| Compound | System | Method | Remark | Result |
|---|---|---|---|---|
| an α-In2Se3-type monolayer of Al2SeTe2 (Se-Al-Te-Al-Te from the bottom) | the polar form is the one with its fourfold metal below, in the reversed form with its fourfold metal above, on the polar form's lattice | HSE06 on r²SCAN+rVV10 geometries | not checked against measurements | energy relative to the polar form 81.70 meV per 5-atom cell; electrostatic potential step (vacuum above minus below) 1.776 V |
| an α-In2Se3-type monolayer of In2S3 | in a form with sixfold metals and the middle anion off-centre, on its own relaxed lattice | r²SCAN+rVV10 | not checked against measurements | energy relative to the polar form -51.94 meV per 5-atom cell |
| α-In2Se3-type Al2S2Se monolayer ordered S-Al-S-Al-Se upward | the polar form is the one with its fourfold metal below, in a form with sixfold metals and the middle anion off-centre, on its own relaxed lattice | DFT (r2SCAN) | not checked against measurements | energy relative to the polar form 191.19 meV per 5-atom cell |
| an α-In2Se3-type monolayer of AlInTe3 (Te-Al-Te-In-Te from the bottom) | the polar form is the one with its fourfold metal below, in a form with sixfold metals and the middle anion off-centre, on the polar form's lattice | DFT (LDA) | not checked against measurements; the gap closes away from the polar form, so it's sensitive to the k-mesh | energy relative to the polar form -0.80 meV per 5-atom cell |
| an α-In2Se3-type monolayer of In2Se2Te (Se-In-Te-In-Se from the bottom) | in a form that is polar, but stacked as AbBaC, on its own relaxed lattice | DFT (r2SCAN) | not checked against measurements | energy relative to the polar form 1.35 meV per 5-atom cell |
| monolayer GaInSe2Te in the α-In2Se3 structure (bottom to top: Se-Ga-Te-In-Se) | the polar form is the one with its fourfold metal below, in a form that is polar, but stacked as AbBaC, on its own relaxed lattice | DFT (r2SCAN) | not checked against measurements; rough, as the gap is nearly or fully closed; the gap closes away from the polar form, so it's sensitive to the k-mesh | energy relative to the polar form -4.40 meV per 5-atom cell |
| monolayer AlGaSeTe2 in the α-In2Se3 structure (bottom to top: Te-Al-Se-Ga-Te) | the polar form is the one with its fourfold metal below, in a form that is polar, but stacked as AbBaC, on the polar form's lattice | DFT (PBEsol) | not checked against measurements; the gap closes away from the polar form, so it's sensitive to the k-mesh; the polar form is unstable | energy relative to the polar form 12.79 meV per 5-atom cell |
| α-In2Se3-type monolayer AlInSe3 (Se-Al-Se-In-Se, bottom to top) | the polar form is the one with its fourfold metal below, in a form that is polar, but stacked as AbBaC, on its own relaxed lattice | DFT (PBEsol) | not checked against measurements | energy relative to the polar form -2.40 meV per 5-atom cell |
| single layer of Ga2S3 adopting an α-In2Se3-type lattice | at -2% biaxial strain, in a form with both metals fourfold, on the polar form's lattice | DFT (r2SCAN) | not checked against measurements | energy relative to the polar form 112.93 meV per 5-atom cell |
| single layer of Al2Te3 adopting an α-In2Se3-type lattice | in a form with sixfold metals and the middle anion centred (AbCaB), on the polar form's lattice | DFT (r2SCAN) | not checked against measurements | energy relative to the polar form 388.75 meV per 5-atom cell |
| α-In2Se3-type Ga2S2Se monolayer ordered S-Ga-S-Ga-Se upward | the polar form is the one with its fourfold metal below, in a form with the polarity reversed, on its own relaxed lattice | r²SCAN+rVV10 | not checked against measurements | energy relative to the polar form 29.45 meV per 5-atom cell |
| an α-In2Se3-type monolayer of AlGaS2Se (S-Al-Se-Ga-S from the bottom) | the polar form is the one with its fourfold metal below, in a form with sixfold metals and the middle anion centred (AbCaB), on the polar form's lattice | DFT (LDA) | not checked against measurements | energy relative to the polar form -115.44 meV per 5-atom cell |